Crystal & Space group & Method & Remark & Hole effective mass mh* harmonically averaged over directions [m₀] \\
\hline
NaKAuP & Ama2, orthorhombic & r2SCAN meta-GGA & - & 0.754 \\
Zn6S5Te & P3m1, trigonal & r2SCAN meta-GGA & - & 0.326 \\
MgTlBi & F-43m, cubic & r2SCAN meta-GGA & doubtful & 0.126 \\
Ba2SrSO6 & Fm-3m, cubic & r2SCAN meta-GGA & doubtful & 2.200 \\